compound, case, functional, remark, result
diamond (Fd-3m) with N_C defects at a concentration of 2.8×10²¹ cm⁻³ (site fraction 1.56%), "non-SOC calculation, ordered array of charge-neutral dopants, undoped r2SCAN cell parameters, dopant point group 3m", LAK on r2SCAN geometries, not checked against measurements, computed average position of the spin-majority impurity-derived gap band with respect to the valence band top 2.41 eV; computed energy of the in-gap impurity band bottom in the majority-spin channel with respect to the valence band edge 2.01 eV; computed highest energy of the dopant-induced gap band in the majority spin channel with respect to the VBM 2.56 eV; occupancy of the majority-spin in-gap impurity band 100 %; projection of the spin-up (majority) in-gap impurity band onto the N atom 27 %; weight of the majority-spin in-gap impurity band on the neighbors of N 48 %
heavily aluminum-doped 3C-SiC (F-43m) with 0.926% carbon-site substitution (4.5×10²⁰ cm⁻³), "non-SOC calculation, ordered array of neutral impurities, host at its undoped r2SCAN lattice constants", TASK on r2SCAN geometries, not checked against measurements, computed average position of the spin-majority impurity-derived gap band with respect to the valence band top 1.01 eV; computed energy of the in-gap impurity band bottom in the majority-spin channel with respect to the valence band edge 0.95 eV; computed highest energy of the dopant-induced gap band in the majority spin channel with respect to the VBM 1.07 eV; occupancy of the majority-spin in-gap impurity band 100 %; projection of the spin-up (majority) in-gap impurity band onto the Al atom 19 %; weight of the majority-spin in-gap impurity band on the neighbors of Al 29 %
4H-SiC (P63mc) with B on 6.25% of the C sites (3.0×10²¹ cm⁻³), "periodic array of neutral dopants, site beside 4 Si (quasi-cubic), at the undoped r2SCAN lattice, site symmetry 3m, no spin-orbit coupling", LAK on r2SCAN geometries, "not checked against measurements; another form is close in energy, and other methods may prefer it; its carriers are neither clearly free nor bound; the valence band edge is ill-defined", computed average position of the spin-majority impurity-derived gap band with respect to the valence band top 0.08 eV; computed energy of the in-gap impurity band bottom in the majority-spin channel with respect to the valence band edge -0.32 eV; computed highest energy of the dopant-induced gap band in the majority spin channel with respect to the VBM 0.61 eV; occupancy of the majority-spin in-gap impurity band 78 %; projection of the spin-up (majority) in-gap impurity band onto the B atom 25 %; weight of the majority-spin in-gap impurity band on the neighbors of B 26 %